PET-OMAD-S (machine-learned potential) run on TiW6 [R-3] finished: bulk modulus B = 262 GPa
GGA-PBEsol run on In₃AlGaP₅ [No. 20] (remark: doubtful: it relaxed to a cell whose proportions differ from the given one's by over 8%) finished: ΔEf = -0.30 eV atom⁻¹
r²SCAN run on TiIrCoAl [No. 99], neutral iridium-site vacancy (V_{Ir}), supercell of 32 atoms finished: electronic density of states near the Fermi level (within about 0.4 eV) = 0.544 states/eV per atom
HSE run on YScRuAg [No. 99] finished: electronic density of states near the Fermi level (within about 0.4 eV) = 0.432 states/eV per atom